PET-OMat-S (machine-learned potential) run on B₃Mo (C2/m, No. 12) finished: formation energy from the elements = -0.25 eV atom⁻¹